Simulation summary

compound	system	functional	remark	result
N_O point defect close to the interface of amorphous Al₂O₃ on amorphous In₃GaZn₂O₈	at a depth of 0.2 Å in amorphous Al₂O₃ from interface 1, 3-fold coordinated by Al	HSE06	one site in one model; shallow levels aren't counted	thermodynamically stable charge state with EF at the valence band maximum of amorphous In₃GaZn₂O₈ 2 e; stable charge state at the CBM of amorphous In₃GaZn₂O₈ -1 e
oxygen vacancy with incorporated nitrogen near the interface between amorphous HfO₂ and the amorphous In₃GaZn₂O₈ beneath it	z = 0.5 Å into amorphous In₃GaZn₂O₈, with z = 0 at interface 2	HISS	one site in one model; shallow levels aren't counted; the defect moves or rebonds away from this site; includes a wider rearrangement of the stack; a more oxidized form may be more stable	thermodynamically stable charge state with EF at the valence band maximum of amorphous In₃GaZn₂O₈ 5 e